| compound | space group | system | functional | remark | bulk modulus [GPa] |
|---|---|---|---|---|---|
| NiAgIr6 intermetallic | No. 123 | - | r2SCAN meta-GGA | - | 298 |
| Ba2Ca2SbBiSe | No. 107 | - | PET-MAD-S 1.6 (machine-learned potential) | - | 35 |
| TaAu3 intermetallic | No. 59 | - | DFT (PBEsol) | - | 206 |
| FeCo6Pd intermetallic | No. 25 | - | EAM (force field) | - | 172 |
| Mg6Si2NF | No. 225 | - | PET-MAD-S 1.6 (machine-learned potential) | - | 79 |
| NiSiP2 | P-4m2 | - | DFT (PBEsol) | - | 118 |
| zirconium niobium gallium carbide (Zr3NbGa2C2) | No. 187 | - | MACE-MPA-0 (machine-learned potential) | - | 126 |
| ordered Rb0.5K2.5As | No. 156 | - | DFT (PBEsol) | - | 14 |
| Ti5Rh4Pt | P4/mmm | - | DFT (PBEsol) | - | 208 |
| Nb6AgAu3 | Amm2 | - | PET-OMat-S (machine-learned potential) | - | 157 |
| Cu3AuMg6 | Amm2 | - | SevenNet-l3i5 (machine-learned potential) | - | 56 |
| NbCu7 intermetallic | No. 225 | - | HSE06 hybrid DFT | doubtful | 123 |
| cesium palladium hydride (Cs2PdH6) | No. 225 | on the lattice of Rb2PdH6 | HSE06 hybrid DFT | - | 24 |
| Ag7Al intermetallic | No. 47 | - | r2SCAN meta-GGA | - | 107 |
| Ti3Si | Pm-3n | on the lattice of V3Si | PET-OMat-S (machine-learned potential) | - | 256 |
| gold germanide (Au5Ge) | No. 155 | - | MACE-MPA-0 (machine-learned potential) | - | 117 |